crystal & space group & system & functional & result \\
\hline
CdZnSSe & P3m1 & at 4 GPa & DFT (LDA) & frequency of the lowest Γ-point optical mode (negative values denote imaginary frequencies) 35.56 cm-1 \\
Cd4S3Se & Pmm2 & +0.8% biaxial strain in the (001) plane & DFT-PBE & frequency of the lowest Γ-point optical mode (negative values denote imaginary frequencies) 42.82 cm-1 \\
TaSi3C2Ge2 & Pm & - & SevenNet-l3i5 (machine-learned potential) & frequency of the lowest Γ-point optical mode (negative values denote imaginary frequencies) 73.40 cm-1 \\
HfZrS3Se & P3m1 & - & PBE+D3(BJ) & frequency of the lowest Γ-point optical mode (negative values denote imaginary frequencies) 27.38 cm-1 \\
MgZnSn2O6 & R3 & - & r2SCAN+rVV10 & frequency of the lowest Γ-point optical mode (negative values denote imaginary frequencies) 133.0 cm-1 \\
WZ InAs & - & - & SevenNet-l3i5 (machine-learned potential) & frequency of the lowest Γ-point optical mode (negative values denote imaginary frequencies) 48.64 cm-1 \\
PbGeZrTiO6 & Pmm2 & - & DFT-PBEsol & frequency of the lowest Γ-point optical mode (negative values denote imaginary frequencies) -110.9 cm-1 \\
Fe2CoPt3Ni2 & Cmmm & - & SevenNet-0 (machine-learned potential) & frequency of the lowest Γ-point optical mode (negative values denote imaginary frequencies) 55.20 cm-1 \\
SrReH9 & P63/mmc & - & PET-OMat-S+D3(BJ) (machine-learned potential) & frequency of the lowest Γ-point optical mode (negative values denote imaginary frequencies) 61.93 cm-1 \\
CoAl3 & Pm-3m & -1.5% uniaxial strain along [111] & CHGNet 0.3.0 (machine-learned potential) & frequency of the lowest Γ-point optical mode (negative values denote imaginary frequencies) -55.71 cm-1 \\
rutile SnO2 & - & +1.5% biaxial strain in the (001) plane, other dimensions held & rigid-ion Morse (force field) & frequency of the lowest Γ-point optical mode (negative values denote imaginary frequencies) 167.5 cm-1 \\
ilmenite-type MgTiO3 & - & at 10 GPa & DFT-PBEsol & frequency of the lowest Γ-point optical mode (negative values denote imaginary frequencies) 235.9 cm-1 \\
HfTaC2 & P4/mmm & - & DFT-PBEsol & frequency of the lowest Γ-point optical mode (negative values denote imaginary frequencies) 162.7 cm-1 \\
HfZr3O8 & C222 & - & DFT-PBEsol & frequency of the lowest Γ-point optical mode (negative values denote imaginary frequencies) 116.1 cm-1; mean electronic dielectric constant ε∞ 4.391; polarization-averaged long-wavelength refractive index 2.096 \\
CoNi4Si10 & R-3m & - & SevenNet-0 (machine-learned potential) & frequency of the lowest Γ-point optical mode (negative values denote imaginary frequencies) 36.19 cm-1 \\
Ta2VSi6 & C222 & - & PET-OMAD-S (machine-learned potential) & frequency of the lowest Γ-point optical mode (negative values denote imaginary frequencies) 125.5 cm-1 \\